Calculated properties

crystal & system & theory & remark & Co 2p3/2 core-level binding energy (CLBE, Fermi-level reference, aligned to one measured peak) [eV] \\
\hline
Co(0001) (clean surface) & surface Co atom (bonded to 9 Co, and to Si and Cl of the adsorbate; 0.1 Å above the adsorbate-free surface's top heavy atom) beside reacted SiHCl3 (split into Cl2Si (on Co), H (on Co) and Cl (on Co)), areal coverage of 1.19 per square nanometer & r2SCAN ΔSCF on r2SCAN+rVV10 geometries & its lab check passed, but had no case like this; its calibration, in a metal, may not carry over; other products may be lower; about the mean of a spin-split line & 778.30 \\
pristine CoSi$_{2}$(111) terminated by a complete Si–Co–Si triple layer & surface Co atom (bonded to 7 Si, and to B of the adsorbate; 0.4 Å below the adsorbate-free surface's top heavy atom) beside reacted BF3 (split into BF2 (on Co) and F (on Si)), areal coverage of 0.91 per square nanometer & PBEsol ΔSCF on r2SCAN+rVV10 geometries & its lab check passed, but had no case like this; its calibration, in a metal, may not carry over; other products may be lower & 778.63 \\